Calculated properties

Ba2Th3CSb3 [P63/mcm], (10-12) face; r2SCAN meta-GGA; E_surf: 0.52 J/m2